DFT results

At the transition-state theory on r2SCAN+rVV10 (no better than guessing on published processes) level, the initial uptake of (1,3-cyclohexadiene)(p-cymene)ruthenium with no inhibitor on pristine Ru(0001) compared to a-TiO<sub>2</sub> with a surface OH density of 4.1 per nm² (gas-phase precursor at a pressure of 10 Pa) (remark: this method missed its lab check on sticking probabilities; first steps on ideal surfaces, not a film's selectivity; one patch of a glass that a learned potential made; the limits are for a further step that takes 1 s or no time; this approach missed its lab check on selectivity; uptake on Ru(0001) may be too high; uptake on TiO2 may be too low) shows a lower bound on log10 of the ratio of uptake rates, Ru(0001) to TiO<sub>2</sub>, at 250 °C of 0.0, a lower bound on log10 of the ratio of uptake rates, Ru(0001) to TiO<sub>2</sub>, at 350 °C of 0.3, a maximum log10 ratio of uptake rates, Ru(0001) over TiO<sub>2</sub>, at 250 °C (upper bound) of 4.4 and a maximum log10 ratio of uptake rates, Ru(0001) over TiO<sub>2</sub>, at 350 °C (upper bound) of 6.9.